{"compound": "methylated amorphous SiO2 (a model of SiOCH), with 2.8 Si-CH3 and 1.4 OH per nm²", "system": "reaction O-H* + Ge2H6 → O-GeH3* + GeH4, 1.45 nm² cell, gas at 10 Pa", "method": "transition-state theory on ωB97M-V//r²SCAN+rVV10", "remark": "r2SCAN+rVV10 missed its lab check on sticking probabilities; one patch of a glass that a learned potential made; the slab may have a lower form; with estimated vibrations", "log10(net TOF / s⁻¹) at 150 °C, without competing reactions": -20.6, "log10(net TOF / s⁻¹) at 250 °C, without competing reactions": -16.6, "log10(net TOF / s⁻¹) at 350 °C, without competing reactions": -13.8, "log10(net TOF / s⁻¹) at 450 °C, without competing reactions": -11.8}
{"compound": "bare TiN(100)", "system": "reaction [C6H6N]* + Ru(PhEt)(Et-chd) → [C6H6N]Ru(PhEt)* + Et-chd (Ru(PhEt)(Et-chd) = (1-ethyl-1,4-cyclohexadiene)(ethylbenzene)ruthenium) at a full inhibitor layer of aniline (bound by aniline → C6H6N* + ½ H2; 4.5 per nm²), less one molecule per cell,, 1.78 nm² cell, gas at 10 Pa", "method": "transition-state theory on optB88-vdW//r²SCAN+rVV10", "remark": "not checked against measurements; from a constrained structure, not a true saddle; its electronic state is in doubt; with estimated vibrations", "log10(net TOF / s⁻¹) at 150 °C, without competing reactions": -17.8, "log10(net TOF / s⁻¹) at 250 °C, without competing reactions": -14.7, "log10(net TOF / s⁻¹) at 350 °C, without competing reactions": -12.5}